At the rVV10 level, C$_4$Cl$_4$S$_3$ [P$\bar{1}$] shows a calculated smallest direct gap of 1.576 eV. According to DFT (r2SCAN), Fe$_3$Co$_3$Pd$_2$ intermetallic [P4mm] (under 9 GPa pressure) has a N(E) within ~0.2 eV of E$_F$ of 0.447 states/eV per atom, a near-E$_F$ spin polarization of -44.80 % and a maximum atom-resolved spin moment of 3.093 μB. At the DFT (PBEsol) level, Ni$_7$CoSi$_2$Ge$_2$ [Pm] ((010)-plane biaxial strain: +1%) shows an average volume per atom of 11 Å^3/atom. According to DFT (r2SCAN), NbIrGa$_5$ intermetallic [P4/mmm] has a formation energy from the elements of -0.3 eV per atom.